## Fe5Ir intermetallic in Cmmm, (010)-oriented surface, 17.3 Å thick film
r2SCAN results
work function: 3.6 eV

## NaCu2CaYS4 in P-42m
PET-OMAD-S (machine-learned potential) results
formation energy: -1.0 eV/atom

## MnRh2Al in Fm-3m, (110) surface, 4.2 Å film
r2SCAN+rVV10 results
work function: 4.7 eV

## CaAl2O4 (calcium aluminum oxide) in P21/m, point defect Re(Al) (site 1 of 2), sublattice concentration 1/8
r2SCAN+rVV10 results
substitution energy: 7.3 eV

## V2Ir3Al in P4/mmm
PBEsol results
lowest optical phonon at the zone centre (negative if imaginary): 79.07 cm⁻¹

## HfTa2Nb2 intermetallic in R-3m
r2SCAN+SOC results
density of states within about 0.2 eV of the Fermi level: 1.300 states/eV per atom

## PtCd4 in I4/m
WC results
density of states within about 0.4 eV of the Fermi level: 0.260 states/eV per atom

## AlGa4N3P2 in C2, (100)-oriented surface, 11.5 Å thick film
HSE06 results
ionization energy: 5.8 eV

## MgAg2SnSe4 (magnesium silver tin selenide) in I-42m, point defect Si(Sn), sublattice concentration 1/4
r2SCAN results
lattice constant a: 5.893 Å
lattice constant c: 12.36 Å
mean distance from the doped site to its 4 nearest neighbours: 2.304 Å
change in volume per atom: -2.146 %

## CdAs2 (cadmium arsenide) in P21/c, (001)-oriented surface, 8.2 Å thick film
HSE06 results
remark: doubtful: the cells may differ in a second way, such as a distortion that only some of them made, so their differences needn't come from the stated change
ionization energy: 4.9 eV

## LiInSe2 (lithium indium selenide) in R-3m, (10-10)-oriented surface, 7.9 Å thick film
LDA results
remark: doubtful: it includes the strain energy of another functional's geometry
surface energy: 0.9 J/m2

## pyrite-type PdSe2
PBEsol results
density of states within about 0.4 eV of the Fermi level: 0.574 states/eV per atom